Simulation summary

* hydroxylated α-cristobalite SiO2(101) (single silanols, 4.9 OH/nm²), band of the wag of SiH2 bonded to N and O (mixed with the C-C stretch of CH3 bonded to C; one mode per cell) at the reacting site after the step O-SiMe3* + SiH2(NEt2)2 → O-SiH2(NEt2)* + SiMe3(NEt2) (earlier: SiMe3(NMe2) binds at O-H and loses NMe2 as HNMe2), 1.6 nm² cell: r²SCAN+rVV10 (remark: such values missed their lab check in r2SCAN+rVV10; the product may have lower forms) harmonic wavenumber 927 cm⁻¹